{"formula": "a free-standing (111) film of 8 cation layers cut from polar orthorhombic (Pca21) Hf0.5Zr0.5O2", "case": "polar axis c, Hf and Zr in alternate planes, with 4 × (O replaced by 2 F) on each face per 45 Å² cell", "xc": "r²SCAN on r²SCAN+rVV10 geometries", "remark": "not checked against measurements; includes the effect of the field from its faces' net charge", "excess energy per surface area (mean of both faces, relative to the crystal and free HF and H2O at 0 K) [J/m²]": -1.026, "energy relative to the bulk monoclinic (P21/c) phase and free HF and H2O at 0 K [meV per cation]": -127.1}